Calculations on F1 Mo1 O4 Sm1 (P2$_{1}$/c) with HSE yield a density of 5.28 g cm⁻³.

Calculations on O16 Sr2 Zr7 (R$\bar{3}$) with r2SCAN+rVV10 yield a V/N of 13 Å³/atom.

With vdW-DF3-opt2, we obtain for Cl1 K2 N2 (C2/m) a V/N of 23 Å³/atom.

Calculations on the (001) face of rankinite (Ca$_{3}$Si$_{2}$O$_{7}$) with r²SCAN yield a specific surface energy of 1.0 J m⁻².